DFT results

[r2SCAN] amorphous In-Ga oxide (In:Ga = 2:1), In atom (bonded to 6 O; 3.02 Å from the defect) at an O vacancy (charge +2; the missing O was bonded to 2 In and 1 Ga; nearest metals Ga at 2.0 Å, In at 2.2 Å, In at 2.6 Å, In at 3.0 Å and Ga at 3.4 Å) (remark: such values missed their lab check, which had only other elements; a learned potential made the glass): C_Q (e²qQ/h) of ¹¹⁵In = -117 MHz, quadrupolar asymmetry = 0.43